When a nanosheet of SbVC₂ [R3m, rhombohedral] (2 layers) is calculated with GGA-PBE, the calculated Eg (direct) is 1.055 eV.
When VGe2Sb [R3m] is calculated with GGA-PBEsol, the a-axis lattice constant is 3.635 Å, the c-axis lattice parameter is 20.11 Å, the ρ is 6.885 g cm⁻³, the mean NN distance is 2.574 Å and the shortest interatomic distance is 2.521 Å.